Simulation summary

When Bi2VSbO8 (I-4, tetragonal) is calculated with r2SCAN, the mass density is 7.524 g cm⁻³, the average distance from each atom to its closest neighbor is 1.909 Å, the length of lattice vector a is 5.244 Å, the unit cell dimension c is 11.54 Å, the V–neighbour distance averaged over the 4 closest atoms is 1.732 Å and the Sb–neighbour distance averaged over the 4 closest atoms is 1.888 Å.
We ran PBEsol on Sc3Ni6Zn2In (Immm) and found that its volume is 13.7 Å³/atom.